MACE-MPA-0+D3(BJ) (machine-learned potential) gives SrCdTi2N4 in #99 an E_f of -1.12 eV/atom.
r2SCAN predicts that MnFe4Pt2Ni in #10 (P2/m atomic arrangement) has an E_f of -0.22 eV/atom.
PBEsol predicts that Cd4Mg4Se7Te in #25 has an E_f of -0.84 eV/atom.
PET-OMAD-S (machine-learned potential) predicts that ScTaBi in #139 has an E_f of -0.29 eV/atom.
PET-MAD-S 1.6 (machine-learned potential) predicts that Bi3Te2S2 in #12 (remark: doubtful: it relaxed to a cell whose proportions differ from the given one's by over 8%) has an E_f of -0.25 eV/atom.
r2SCAN predicts that NiFe3O6 in #65 (remark: not the ground state) has an E_f of -1.27 eV/atom.
vdW-DF-cx predicts that AgNi2InSb in #156 has an E_f of 0.00 eV/atom.
PBEsol predicts that Zr4TaC5 in #87 has an E_f of -0.91 eV/atom.
MACE-MPA-0 (machine-learned potential) gives Pd3RuTe6 in #8 an E_f of -0.24 eV/atom.
MACE-MPA-0 (machine-learned potential) gives C15 PuNi2 in Fd-3m an E_f of -0.36 eV/atom.
GAM gives PbGeS2 in #123 an E_f of -0.19 eV/atom.
r2SCAN gives TaMoCo3Ni3 in #38 an E_f of -0.07 eV/atom.
HSE06 predicts that PbCdSnS3 in #156 has an E_f of -0.51 eV/atom.
LDA gives Pb5Te2I6 in #12 (remark: doubtful: it includes the strain energy of another functional's geometry) an E_f of -0.69 eV/atom.
RPA@r2SCAN predicts that Nb4O5 in I4/m has an E_f of -2.07 eV/atom.
r2SCAN predicts that Pb3C in #67 has an E_f of 0.86 eV/atom.
r2SCAN+rVV10 gives Sn3Ta2SSe9 in #156 an E_f of -0.60 eV/atom.
LDA predicts that AgAuIn2Te8 in P-1 (remark: doubtful: it includes the strain energy of another functional's geometry) has an E_f of -0.11 eV/atom.
PBEsol predicts that Li3InSc8Ni4 in #139 has an E_f of -0.28 eV/atom.
r2SCAN gives GeSnSTe in #123 an E_f of -0.04 eV/atom.
PBEsol gives Zr6B3N2 in #12 an E_f of -1.04 eV/atom.
WC predicts that NbTaC2 in P3m1 (remark: doubtful: it includes the strain energy of another functional's geometry) has an E_f of -0.04 eV/atom.
MS2 gives BaCaSn2O6 in #123 (remark: doubtful: it includes the strain energy of another functional's geometry) an E_f of -2.39 eV/atom.
HSE06 predicts that Au5Cu3 in #107 has an E_f of -0.04 eV/atom.
r2SCAN gives FeCo3B4 in #6 (remark: doubtful: it includes the strain energy of another functional's geometry) an E_f of -0.26 eV/atom.
PET-OMat-S (machine-learned potential) predicts that Rb3AgNa2Li2Te4 in #42 has an E_f of -0.83 eV/atom.
HSE06 gives MoSn2S5Se in #156 (remark: doubtful: it includes the strain energy of another functional's geometry) an E_f of -0.35 eV/atom.
r2SCAN predicts that La3RuSn in #69 has an E_f of -0.52 eV/atom.
LAK gives Y6As5S in C2/m (remark: doubtful: it includes the strain energy of another functional's geometry) an E_f of -1.78 eV/atom.
r2SCAN predicts that BaCa3Mg4P4H4 in #107 has an E_f of -0.90 eV/atom.
HSE06 gives Y2S2Te in #164 an E_f of -2.11 eV/atom.
MACE-MPA-0 (machine-learned potential) predicts that Cd4ZnSe5 in #82 has an E_f of -0.65 eV/atom.